Q: What does r2SCAN give for CsSc3O5 in Pmmm?
A: The average volume per atom is 15 Å³ per atom.